crystal & space group & method & shear modulus [GPa] & E [GPa] \\
\hline
hexagonal Lu1 Ni5 & P6/mmm & r²SCAN & 84 & 216 \\